Computed values

r2SCAN+rVV10 predicts that an unsupported (111) nanosheet comprising 5 cationic layers of orthorhombic Pca21-HfO2 (polar along c, each face carrying 1 NH3 per 45 Å² surface cell) (remark: not checked against measurements; includes the effect of the field from its faces' net charge) has a surface excess energy per unit area relative to the parent crystal and gaseous NH3 at 0 K, averaged over both sides of 1.217 J/m², an E_form from bulk monoclinic P21/c and free molecular NH3 at 0 K of 386.0 meV per cation and a mean NH3 uptake energy per molecule, relative to the adsorbate-free film (negative if downhill) of -1.531 eV.
LDA on r2SCAN+rVV10 geometries gives an unsupported (001) nanosheet comprising 6 cationic layers of orthorhombic Pca21-Hf0.5Zr0.5O2 (polar axis c, Hf and Zr in alternate planes, with 1 × (O added as a peroxide) on each face per 26 Å² cell, faces named by its polarization as cut) (remark: not checked against measurements; the film left that phase as it relaxed, and what it became depends on the search) a surface excess energy per unit area relative to the parent crystal and gaseous O2 at 0 K, averaged over both sides of 1.547 J/m², an E_form from bulk monoclinic P21/c and free molecular O2 at 0 K of 469.4 meV per cation and a ΔE_vac (P+ surface minus P− surface) of 0.00 eV.